Computed values

| Formula | Symmetry | Case | Functional | Remark | Theoretical energy band gap [eV] |
|---|---|---|---|---|---|
| As4Se4BrClI2 | - | two-dimensional structure, ε = +2.25% along the shortest lattice translation, zero transverse strain | TPSS | doubtful: the k-points may have missed a band edge, or a crossing of bands | 1.31 |
| BaSrZrHfO6 | Pmmm | at 5 GPa | PBEsol | - | 3.40 |